Computed values

With DFT (PBEsol), we obtain for a neutral bromine interstitial in rhombohedral cesium germanium tribromide (supercell of 35 atoms) a largest shift of a host atom of 1.598 Å.
Calculations on neutral interstitial hydrogen in anti-rutile dititanium nitride (supercell of 24 atoms) with DFT (PBE) yield a largest shift of a host atom of 0.023 Å.
Calculations on neutral interstitial copper in AlIn5N6 (R3) (supercell of 24 atoms) with DFT (PBEsol) yield a largest shift of a host atom of 0.228 Å.
With DFT (PBEsol), we obtain for a neutral oxygen-site vacancy (3-fold site) in yttrium niobate (YNbO4) (P2/c) (supercell of 24 atoms) a largest shift of a host atom of 0.212 Å.
With r2SCAN meta-GGA, we obtain for a neutral tellurium interstitial in hexagonal cadmium telluride (supercell of 36 atoms) a largest shift of a host atom of 1.522 Å.
With DFT (PBEsol), we obtain for neutral interstitial carbon in NiPdSi4 (R-3m) (supercell of 24 atoms) a largest shift of a host atom of 0.524 Å.
With DFT (PBE), we obtain for a neutral cesium interstitial in vacancy-ordered double perovskite cesium hexachloromolybdate(IV) (supercell of 36 atoms) a largest shift of a host atom of 1.865 Å.
Calculations on a neutral oxygen interstitial in Bi2O5S (Aem2) (supercell of 32 atoms) with PBE+D3(BJ) yield a largest shift of a host atom of 0.446 Å.
With DFT (PBEsol), we obtain for a neutral C interstitial in TiNbCN (R3m) (28-atom cell) a largest shift of a host atom of 0.399 Å.
Calculations on neutral interstitial oxygen in ordered Zr0.5Ti0.5N (R-3m) (supercell of 32 atoms) with DFT-LDA yield a largest shift of a host atom of 0.242 Å.
With DFT (PBEsol), we obtain for a neutral Pd interstitial in ZrTiPd2Si4 (Pm) (32-atom cell) (remark: doubtful: the cell, or its vacuum, may be too small for this result) a largest shift of a host atom of 1.714 Å.
With DFT (PBE), we obtain for a neutral molybdenum interstitial in dimolybdenum nitride (Mo2N) (P6_3/mmc) (supercell of 24 atoms) a largest shift of a host atom of 0.737 Å.
Calculations on neutral interstitial carbon in Mo2N4TaW (P3m1) (supercell of 32 atoms) with DFT (PBEsol) yield a largest shift of a host atom of 0.797 Å.
With PBE+D3(BJ), we obtain for a neutral Se interstitial in HfSnS2Se2 (P2/m) (24-atom cell) a largest shift of a host atom of 1.561 Å.
With rev-vdW-DF2, we obtain for a neutral selenium interstitial in 2H-molybdenum diselenide (P6_3/mmc) (supercell of 24 atoms) a largest shift of a host atom of 0.321 Å.
Calculations on neutral interstitial lithium in Ba2LaO6Ta (R-3) (supercell of 30 atoms) with DFT (PBEsol) yield a largest shift of a host atom of 0.552 Å.
With DFT (PBE), we obtain for a neutral Al vacancy (site 4 of 5) in Al5N2PAs2 (R3m) (30-atom cell) a largest shift of a host atom of 0.387 Å.
With DFT (PBEsol), we obtain for a neutral gallium interstitial in As7GaIn6 (P1) (supercell of 28 atoms) a largest shift of a host atom of 0.113 Å.
Calculations on a neutral N interstitial in AlB2-type NbB2 (P6/mmm) (24-atom cell) with r2SCAN meta-GGA yield a largest shift of a host atom of 0.297 Å.
With DFT (PBE), we obtain for a neutral W interstitial in TiWC (P3m1) (27-atom cell) a largest shift of a host atom of 0.321 Å.
Calculations on neutral interstitial copper in strontium cerate (SrCeO3) (P3m1) (-1.5% biaxial epitaxial strain on (0001) (ordered-phase indexing), 45-atom simulation cell) with DFT (PBE) yield a largest shift of a host atom of 0.243 Å.
Calculations on neutral interstitial hydrogen in niobium gallium carbide (Nb2GaC) (P6_3/mmc) (supercell of 32 atoms) with DFT-LDA yield a largest shift of a host atom of 0.087 Å.
With DFT (PBEsol), we obtain for a neutral selenium interstitial in ordered CdS0.1Se0.9 (P1) (supercell of 40 atoms) a largest shift of a host atom of 1.293 Å.
With DFT (PBE), we obtain for a neutral oxygen-site vacancy (site 22 of 24) in La4O24Te3Ti5 (P1) (supercell of 36 atoms) a largest shift of a host atom of 0.652 Å.
Calculations on a neutral Lu interstitial in LuIn2GaO6 (R3) (40-atom cell) with DFT (PBE) yield a largest shift of a host atom of 0.718 Å.
Calculations on neutral interstitial hydrogen in N5Sc4Y (R-3m) (supercell of 30 atoms) with DFT (PBEsol) yield a largest shift of a host atom of 0.129 Å.
Calculations on neutral interstitial copper in HfO6SnZn2 (R3) (supercell of 40 atoms) with DFT (PBE) yield a largest shift of a host atom of 1.015 Å.
With PBE+D3(BJ), we obtain for a neutral tellurium interstitial in BiSbSeTe2 (R3m) (supercell of 35 atoms) a largest shift of a host atom of 1.719 Å.
With DFT (PBE), we obtain for a neutral Cd interstitial in MgCd2Zn3O6 (C2) (36-atom cell) a largest shift of a host atom of 1.998 Å.
With DFT (PBE), we obtain for neutral interstitial hydrogen in CHfNTi (R3m) (supercell of 28 atoms) a largest shift of a host atom of 0.157 Å.
Calculations on a neutral Cu interstitial in In3GaP4 (P-4m2) (under +1.6% of biaxial strain in the (001) plane (on the ordered crystal's own axes), 32-atom cell) with DFT (PBE) yield a largest shift of a host atom of 0.082 Å.
Calculations on a neutral carbon interstitial in CHf2N (C2/m) (supercell of 32 atoms) with r2SCAN meta-GGA yield a largest shift of a host atom of 1.332 Å.